Simulation summary

- A15 Mo3Al in Pm-3n, Bi substituting for Al, 1 in 8: r²SCAN a 4.977 angstrom, average nearest-neighbor distance at the 12-coordinate dopant site 2.857 angstrom, relative change in mean atomic volume 1.906 %
- La3Co3Bi in P63/m, (0001) surface, 8.5 Å film: r²SCAN magnetic moment per atom 0.1 μB/atom
- Pt9Pd2Au in P4/mmm, No. 123, neutral missing Pt atom (VPt) (site 2 of 4), calculated in a cell of 24 atoms: HSE06 density of states within about 0.4 eV of the Fermi energy 0.940 states/eV per atom
- SrTl in Pm-3m, No. 221, (110) facet, slab thickness = 11.4 Å: PET-OMat-S (machine-learned potential) surface energy per unit area 0.3 J/m2
- La4InCl5 in C2/m, neutral Cl vacancy (site 2 of 3), 30-atom cell: TM density of states within about 0.4 eV of the Fermi energy 0.608 states/eV per atom
- HfWSi in Pnma, neutral Si vacancy, 24-atom cell, from the pure elements: r²SCAN formation energy 3.9 eV
- Ag2Al in P4/nmm, No. 129: HSE06 (remark: doubtful) density of states within about 0.4 eV of the Fermi energy 0.323 states/eV per atom
- CdSnWO6 in P42nm, No. 102, (100) facet, slab thickness = 4.8 Å: PET-OMAD-S (machine-learned potential) surface energy per unit area 0.8 J/m2